DFT results

According to MACE-MPA-0 (machine-learned potential), Mg3Al2O6 (space group No. 160) has a formation energy of -2.85 eV per atom.